According to hybrid DFT (HSE06), Sc on Si's site next to interstitial H in 4H-SiC in P63mc (on the quasi-cubic site of Si, net spin 1 μB at charge -1 and 0 μB at charge -2, in a metastable form at charge -1) (remark: one charge is never the lowest (negative U); such values missed their lab check) has a relaxation energy (charge -1, from the geometry of charge -2) of 0.44 eV, a Huang Rhys factor (charge -1, from the geometry of charge -2) of 8.9, an effective phonon energy (charge -1, along the -1/-2 configuration coordinate) of 43 meV, a relaxation energy (charge -2, from the geometry of charge -1) of 0.68 eV, a Huang Rhys factor (charge -2, from the geometry of charge -1) of 11 and an effective phonon energy (charge -2, along the -1/-2 configuration coordinate) of 56 meV. According to DD-r2SCAN, interstitial Ni in alpha-Al2O3 in R-3c (net spin 0 μB at charge 0 and 1 μB at charge -1) (remark: one charge is never the lowest (negative U); from an extrapolated curve; such values missed their lab check) has a relaxation energy (charge -1, from the geometry of charge 0) of 1.81 eV and a Huang Rhys factor (charge -1, from the geometry of charge 0) of 46. According to HISS, a pair made of carbon incorporated on the oxygen sublattice and lanthanum incorporated on the hafnium sublattice in monoclinic HfO2 (O site in a shell of 4 Hf, mean radius 2.20 Å, charge states -1 and -2 with net moments of 0 μB and 1 μB respectively, the -2 state being metastable) (remark: a lower electronic state was found; such values missed their lab check) has a relaxation energy (charge -1, from the geometry of charge -2) of 2.16 eV, a Huang Rhys factor (charge -1, from the geometry of charge -2) of 52, an effective phonon energy (charge -1, along the -1/-2 configuration coordinate) of 39 meV and an effective phonon energy (charge -2, along the -1/-2 configuration coordinate) of 29 meV. At the DFT (r2SCAN) level, a pair made of bismuth at a substitutional site and interstitial silicon in diamond cubic Si (net magnetization 1 μB (q = +2), 0 μB (q = +1), metastable geometry for q = +2) (remark: one charge is never the lowest (negative U); the pair isn't bound at some charges; such values missed their lab check) shows a relaxation energy (charge +2, from the geometry of charge +1) of 0.42 eV.